Simulation summary

At the r2SCAN+rVV10 with HSE06 band edges level, the NbC(100)/1L-MoSSe (S side down) junction (remark: this method failed a lab check: a barrier's change between two contacts, against spectra) shows an n-SBH of 0.191 eV and a p-SBH of 1.756 eV.
At the r2SCAN+rVV10 with HSE06 band edges level, Mo(110) on AlN(11−20) (wurtzite structure) shows an n-SBH of 2.58 eV.
According to r2SCAN with HSE06 band edges, Y on top of Si(111) has an n-SBH of 0.09 eV and a p-SBH of 1.03 eV. Measurements on Y on Si find a Schottky barrier for electrons of 0.4 eV (n-type) and a Schottky barrier for holes of 0.68 eV ((100) face, p-type, polycrystalline contact, I-V).
At the r2SCAN with HSE06 band edges level, TiC on top of H-terminated diamond(111) (remark: this method failed its lab check) shows an n-SBH of 4.83 eV and a p-SBH of 0.47 eV.
According to r2SCAN+rVV10 with HSE06 band edges, Mo(110) on LaScO3(001) (orthorhombic perovskite structure) has an n-SBH of 1.83 eV.
At the r2SCAN level, TiN(111)/GaN(101̄0) interface with Te substituted for N (2D concentration of 3.03×10¹⁴ atoms per cm²) (remark: a lone dopant may differ; an idealized interface; this method failed its lab check on Si and Ge) shows a Schottky barrier height for electrons of 0.26 eV and a Schottky barrier height for holes of 2.09 eV.
At the r2SCAN+rVV10 with HSE06 band edges level, Fm-3m Co(111) on P-3m1 SnSe2(0001) (remark: this method failed a lab check: a barrier's change between two metals on one substrate) shows an n-SBH of 0.13 eV and a p-SBH of 1.14 eV.
According to r2SCAN with HSE06 band edges, Au₂Ga on top of β-Ga₂O₃(100) (remark: this method failed its lab check) has an n-SBH of 0.38 eV and a p-SBH of 3.81 eV.
According to r2SCAN with HSE06 band edges, ZrZn on top of GaN(0001) (remark: this method failed its lab check) has an n-SBH of 0.76 eV and a p-SBH of 2.39 eV.
At the r2SCAN with HSE06 band edges level, Ti₂Pd₃ on top of Ga₂AsSb(001) (remark: this method failed its lab check) shows an n-SBH of 0.18 eV and a p-SBH of 0.24 eV.
According to r2SCAN with HSE06 band edges, NiSb₂ on top of Si(111) (remark: this method failed its lab check) has an n-SBH of 0.54 eV and a p-SBH of 0.58 eV.
At the r2SCAN with HSE06 band edges level, NiBi₂ on top of GaN(0001) (remark: this method failed its lab check) shows an n-SBH of 0.56 eV and a p-SBH of 2.59 eV.
At the r2SCAN+rVV10 with HSE06 band edges level, P63/mmc Ru(10-11) on P63mc ZnO(10-10) (remark: this method failed a lab check: a barrier's change between two metals on one substrate) shows an n-SBH of 0.13 eV and a p-SBH of 2.39 eV. When Ru on ZnO is measured, the Schottky barrier for electrons is 0.76 eV (film).
According to r2SCAN+rVV10 with HSE06 band edges, the tetragonal NbPd₃(001)/scheelite-type CaZnF₄(001) interface (remark: this method failed a lab check: a barrier's change between two metals on one substrate) has an n-SBH of 2.57 eV and a p-SBH of 5.25 eV.
At the r2SCAN+rVV10 with HSE06 band edges level, Au(111) on La2O3(0001) (A-type sesquioxide structure) shows an n-SBH of 3.07 eV.
According to r2SCAN+rVV10 with HSE06 band edges, Pnma IrSi(101) on Pmc21 AlInN2(010) [wurtzite (10-10)] (remark: this method failed a lab check: a barrier's change between two metals on one substrate) has an n-SBH of 0.22 eV and a p-SBH of 2.29 eV.
At the r2SCAN+rVV10 with HSE06 band edges level, Pnnm CuSe2(010) on I4/mcm Ba3SiO5(112) (remark: this method failed a lab check: a barrier's change between two metals on one substrate) shows an n-SBH of 4.45 eV and a p-SBH of 0.49 eV.
According to r2SCAN with HSE06 band edges, Yb3Si5 on In2AsP(001) (remark: this method failed a lab check: a barrier's change between two contacts on one III–V crystal; this method failed a lab check: a barrier's change between two nitrides or other such compounds on Si or Ge) has an n-SBH of -0.43 eV and a p-SBH of 1.18 eV.
According to r2SCAN+rVV10 with HSE06 band edges, Fm-3m ScB12(110) on F-43m BN(110) (remark: this method failed a lab check: a barrier's change between two metals on one substrate) has an n-SBH of 2.22 eV and a p-SBH of 3.58 eV.
At the r2SCAN with hybrid band edges level, amorphous La₀.₈Al₀.₂O₁.₅ on GaN (remark: a learned potential made the glass; this method failed a lab check: barrier for electrons) shows an Ec(La₀.₈Al₀.₂O₁.₅) - Ec(GaN) of 1.833 eV.
According to r2SCAN with HSE06 band edges, ScNi on top of AlN(101̄0) (remark: this method failed its lab check) has an n-SBH of 2.24 eV and a p-SBH of 3.37 eV.
According to r2SCAN with HSE06 band edges, IrTe₂ on top of β-Ga₂O₃(100) (remark: this method failed its lab check) has an n-SBH of 1.39 eV and a p-SBH of 2.79 eV.
According to r2SCAN with HSE06 band edges, Eu on CdS(10-10) (remark: this method failed a lab check: a barrier's change between two contacts on one III–V crystal; this method failed a lab check: a barrier's change between two nitrides or other such compounds on Si or Ge) has an n-SBH of -0.16 eV and a p-SBH of 2.33 eV.
According to r2SCAN+rVV10 with HSE06 band edges, the orthorhombic Zr₃AlN(001)/tetragonal ScPO₄(100) interface (remark: this method failed a lab check: a barrier's change between two metals on one substrate) has an n-SBH of 1.63 eV and a p-SBH of 5.08 eV.
At the r2SCAN with hybrid band edges level, amorphous Sr0.9Nb0.1O1.15 on GaP (remark: a learned potential made the glass; this method failed its lab check) shows an Ec(Sr₀.₉Nb₀.₁O₁.₁₅) - Ec(GaP) of 0.471 eV and an Ev(GaP) - Ev(Sr₀.₉Nb₀.₁O₁.₁₅) of 1.696 eV.
At the r2SCAN with HSE06 band edges level, TiCu₂Al on top of Ge(111) (remark: this method failed its lab check) shows an n-SBH of 0.16 eV and a p-SBH of 0.49 eV.
At the r2SCAN with hybrid band edges level, amorphous LaTaO₄ on GaN (remark: a learned potential made the glass; this method failed a lab check: barrier for electrons) shows an Ec(LaTaO₄) - Ec(GaN) of 1.682 eV.
At the r2SCAN+rVV10 with HSE06 band edges level, a Zr(0001)/rutile-type SnO₂(110) stack shows an n-SBH of -0.83 eV.
At the r2SCAN with HSE06 band edges level, Ru2P on AlN(0001) (remark: this method failed its lab check) shows an n-SBH of 2.27 eV and a p-SBH of 3.34 eV.
According to r2SCAN+rVV10 with HSE06 band edges, monolayer SnSe on Mo(110) (remark: the sheet didn't stay whole; this method failed a lab check: a barrier's change between two contacts, against spectra) has an n-SBH of 0.498 eV and a p-SBH of 1.047 eV.
At the r2SCAN+rVV10 with HSE06 band edges level, P21/c MoO2(100) on Fm-3m Ba2MgWO6(111) (remark: this method failed a lab check: a barrier's change between two metals on one substrate) shows an n-SBH of 1.93 eV and a p-SBH of 2.36 eV.
According to r2SCAN with HSE06 band edges, ScPt on top of 4H-SiC(0001) (remark: this method failed its lab check) has an n-SBH of 1.32 eV and a p-SBH of 1.82 eV.